Computed values

r2SCAN+rVV10 gives the orthorhombic RuGa2(111)/orthorhombic K2S3(110) interface a work of separation of 0.897 J/m^2, a shortest film–substrate distance of 2.21 angstrom and an interface dipole Δ of 1.09 eV.

r2SCAN+rVV10 gives the orthorhombic FeAl3Si2(001)/tetragonal SnF4(001) interface (remark: this method failed a lab check: work of separation) a work of separation of 2.90 J/m^2.

DFT-r2SCAN predicts that the (011) face of Co3FeMn4 [Immm] has a surface energy γ of 2.4 J/m^2.

r2SCAN with HSE06 band edges gives a ZrSi2 contact on CdZnTe2(001) (remark: this method failed a lab check: a barrier's change between two contacts on one III–V crystal; this method failed a lab check: a barrier's change between two nitrides or other such compounds on Si or Ge) a Schottky barrier to the conduction band of 0.713 eV and a Schottky barrier to the valence band of 0.764 eV.

r2SCAN+rVV10 predicts that the rhombohedral Ti5Al2C3(0001)/hexagonal MoS2(0001) interface has a shortest film–substrate distance of 2.49 angstrom and an interface dipole Δ of -0.193 eV.

r2SCAN+rVV10 with HSE06 band edges predicts that the trigonal CaZn2P2(0001)/monoclinic La2Si2O7(001) heterojunction has a valence band step from the substrate to the film of 3.70 eV and a conduction band step from the substrate to the film of -1.75 eV.

r2SCAN+rVV10 with HSE06 band edges predicts that the tetragonal Tb2O2Te(103)/rhombohedral GeTe(11-20) heterojunction (remark: 4f levels left out) has a valence band step from the substrate to the film of -0.662 eV and a conduction band step from the substrate to the film of 0.397 eV.

r2SCAN+rVV10 with HSE06 band edges gives the tetragonal SrO2(001)/tetragonal Zn3P2(001) heterojunction a valence band step from the substrate to the film of -3.68 eV and a conduction band step from the substrate to the film of -0.145 eV.

r2SCAN+rVV10 gives the cubic HfN(100)/cubic BeSe(100) interface a shortest film–substrate distance of 1.64 angstrom and an interface dipole Δ of -1.60 eV.

r2SCAN+rVV10 predicts that the tetragonal Pt3Ge(112)/orthorhombic Pd3S(110) interface has a work of separation of 3.03 J/m^2, a shortest film–substrate distance of 2.25 angstrom and a contact potential across the interface of 0.0746 eV.

r2SCAN+rVV10 gives I4/mmm In(110) on Fd-3m LaRh2(111), fit 4 a work of separation of 2.72 J/m^2, a shortest film–substrate distance of 2.64 angstrom and a contact potential across the interface of 0.978 eV.

r2SCAN+rVV10 predicts that the cubic Mo(100)/cubic Lu2O3(100) interface (remark: this method failed a lab check: work of separation) has a work of separation of 2.16 J/m^2.

r2SCAN+rVV10 with HSE06 band edges predicts that the hexagonal Nb3S4(11-20)/hexagonal ScAl3C3(10-10) contact (remark: this method failed a lab check: a barrier's change between two metals on one substrate) has a Schottky barrier to the conduction band of 0.149 eV and a Schottky barrier to the valence band of 0.581 eV.

r2SCAN+rVV10 predicts that the rhombohedral NaHoS2(10-14)/orthorhombic Ag2BaSnSe4(100) interface, lattice match 2 has a work of separation of 0.369 J/m^2, a shortest film–substrate distance of 2.93 angstrom and an interface dipole Δ of -0.496 eV.

r2SCAN+rVV10 with HSE06 band edges predicts that I-42d ZnSnP2(110) on Pm-3m BaSnO3(110) has a valence band step from the substrate to the film of 2.59 eV and a conduction band step from the substrate to the film of 1.72 eV.

In experiments on Fe (Fm-3m), the ordered moment is 0.7 μB (fcc, for Fe, metastable fcc phase). In experiments on Fe (fcc, Fm-3m), the saturation moment per atom is 2.5 μB (film, metastable fcc, epitaxial, high-spin, lattice constant 3.65 A). DFT-r2SCAN gives γ-Fe a site magnetic moment (max.) of 2.93 Bohr magnetons, a volume magnetization μ_0M of 2.70 T, an unsigned degree of spin polarisation at E_F of 65 % and an energy of the lowest non-ferromagnetic order relative to the ferromagnetic state of 296 meV per magnetic atom.